Computed values

compound & case & functional & remark & result \\
\hline
hydroxylated anatase TiO2(001) (4.7 terminal OH nm⁻²) & reaction O-Ti(NMe2)3* + O → O-Ti(NMe2)2(NMeCH2)* + OH (hydrogen abstraction by a radical; following O-H* + Ti(NMe2)4 → O-Ti(NMe2)3* + HNMe2; the grafted Ti is bonded to one O of the surface), 1.28 nm² simulation cell & HSE06-D3(BJ)//r²SCAN+rVV10 & not checked against measurements; its electronic state is in doubt; the starting surface has a lower form & overall reaction energy, from separated reactants to separated products -1.17 eV \\
surface dissociation step CH3C(CH3)NCCHN* + * → CH3C(CH2)NCCHN* + H* on Co/Si-terminated CoSi2(110) & - & RPBE//rev-vdW-DF2 & not checked against measurements & reaction energy E_rxn, non-interacting separate adsorbates 0.58 eV \\
reaction Ir(acac)* → Ir* + acac* on Ir(100) & acac: acetylacetonate & r²SCAN+rVV10//rev-vdW-DF2 & this method puts whole depositions too far uphill & reaction energy E_rxn, non-interacting separate adsorbates 0.13 eV \\
the reaction Al(CH3CH(CH2)CH3)F2* → Al(CH3CH(CH2)CH3)F* + F* on Al-terminated NiAl(100) & - & r²SCAN+rVV10//rev-vdW-DF2 & this method puts whole depositions too far uphill & reaction energy E_rxn, non-interacting separate adsorbates 0.18 eV \\
bare In0.5Ga0.5As(110) & etch step (*As)2(*AsBr)InBr → the surface without it + InBr(g) (InBr leaving; once the site has reacted with 1 Br2), 1.46 nm² cell & rev-vdW-DF2//r²SCAN+rVV10 & not checked against measurements; it's only for a move to another site; the alloy is an ordered stand-in & ΔE_rxn (to adsorbed products) 1.02 eV \\
decomposition of CH3NH2* to CH3* + NH2* on D0₂₃-structured (I4/mmm) ZrAl3(110) with Al termination & - & optB88-vdW//rev-vdW-DF2 & not checked against measurements & reaction energy E_rxn, non-interacting separate adsorbates -1.21 eV \\
amorphous-phase In2O3 & reaction In-O + CH3OH → In-OCH3 + H-O of one molecule with one In-O bond, low-product bond of 2.12 Å, the attacked In in 6-fold O coordination, the leaving O in 4-fold In coordination at 94°, 94° and 115° to the bond & r²SCAN on r²SCAN+rVV10 geometries & the same calculation in r2SCAN+rVV10 missed its lab check on reaction energies; a learned potential made the glass; other bonds change too; the search is unsure in glasses with a metal; the molecule splits at another bond first; the attacked bond doesn't fully break & net reaction energy E_rxn (reference: molecule in vacuum and empty glass matrix, negative values favorable) 0.93 eV \\
reaction Al(CH3CH(CH2)CH3)2(acac)* → Al(CH3CH(CH2)CH3)(acac)* + CH3CH(CH2)CH3* on Al/Cu-terminated θ-CuAl2(101) & acac: acetylacetonate & rev-vdW-DF2 & this method puts whole depositions too far uphill & reaction energy E_rxn, non-interacting separate adsorbates -0.73 eV \\